DFT results

Crystal; Space group; Method; Result
RbCoVCl6; C2; r2SCAN+U+rVV10 shifted to the HSE06 gap; "direct absorption onset at α = 1 μm⁻¹ 3.22 eV; calculated onset–gap separation (E_onset − E_gap) 0.27 eV; direct absorption onset at α = 10 μm⁻¹ 5.56 eV; linear absorption coefficient (direct transitions, 589 nm) 0.00 per μm; theoretical maximum power conversion efficiency of a 0.5 μm thick solar cell from direct absorption 1.4 %"
orthorhombic La2Ir5Cu5; Pmmm; DFT-r2SCAN; "hyperbolic bandwidth 0.00 eV; mean ε2 over 800–2500 nm (interband only, no Drude term) 49"
tetragonal VMnRuGa; P4mm; DFT-r2SCAN; "reflectivity at 450 nm 53 %; reflectivity at 550 nm 55 %; reflectivity at 633 nm 56 %; reflectivity at 650 nm 55 %"
rhombohedral BaPb(BO3)2; R-3; DFT-r2SCAN; "K/G 2.77; longitudinal speed of sound 5.05 km/s; transverse sound velocity 2.49 km/s; mean sound velocity v_m 2.80 km/s; θ_D 348 K; theoretical minimum κ_L 0.97 W m-1 K-1"